Calculated properties

Q: What does r2SCAN give for Hf3FeAl3Si2 (P-62m)?
A: The elastic constant (C11) is 225 GPa, the elastic constant (C12) is 88.4 GPa, the elastic constant (C13) is 94.8 GPa, the elastic constant (C33) is 248 GPa and the elastic constant (C44) is 124 GPa.